Computed values

At the r2SCAN level, AgIrCl2F4 (space group C2/m, No. 12) shows a site moments (Ag) of 0.15 μB, a site moments (Ir) of 0.75 μB, a site moments (Cl) of 0.11 μB and a site moments (F) of 0.10 μB.

According to r2SCAN, Sc6As2PSe3 (space group C2/m, No. 12) has a bulk modulus of 90 GPa.

According to r²SCAN+rVV10, GaPSe4 (space group P222, No. 16) has an energy above hull of 45 meV/atom, a cohesive energy of 3.20 eV/atom and a density of 4.11 g/cm³.

According to r²SCAN+U, Ni3Ti(PO4)4 (space group Pm, No. 6) has a bulk modulus of 65 GPa.